First-principles data

B2 PdBe, (111) slab, half a plane of Pd termination above Be; r²SCAN; mean in-plane tensile surface stress: 1.4 N/m
Sc4Pd2CuGa [R-3m], (11-20) slab, Sc4Pd2CuGa termination above Sc4Pd2CuGa; r²SCAN; mean in-plane tensile surface stress: 1.7 N/m
ScRuSn [I4/mmm], (103) surface, ending in half a plane of Ru over Sc; r²SCAN; mean in-plane tensile surface stress: 0.4 N/m
PdAuZn2 [P4/mmm], (001) slab, half a plane of Au termination above Zn; r²SCAN; mean in-plane tensile surface stress: 2.6 N/m
Ba2SnTe5 [Pnma], (010) slab, half a plane of SnTe termination above Te; r2SCAN+rVV10; mean in-plane tensile surface stress: 0.6 N/m
V5Mo2 [C2/m], (010) surface, ending in V5Mo2 over V5Mo2; r²SCAN; mean in-plane tensile surface stress: 3.2 N/m
TmRuGe [Pnma], (100) slab, Tm termination above Ru; r²SCAN; mean in-plane tensile surface stress: 2.0 N/m
CoRu [Pmma], (101) slab, Co termination above Ru; r²SCAN; mean in-plane tensile surface stress: 2.1 N/m
Co2Pt [C2/m], (100) slab, CoPt termination above 2 Co; r²SCAN; mean in-plane tensile surface stress: 2.9 N/m
NiSbF [Pmmn], (100) surface, ending in half a plane of NiSbF over NiSbF; r²SCAN; mean in-plane tensile surface stress: -1.0 N/m
rutile TaO2 [P42/mnm], (001) surface, ending in TaO2 over TaO2; r²SCAN; mean in-plane tensile surface stress: 2.2 N/m
Sc5TiN6 [C2/m], (10-1) surface, ending in Sc5TiN6 over Sc5TiN6; r²SCAN; mean in-plane tensile surface stress: 3.2 N/m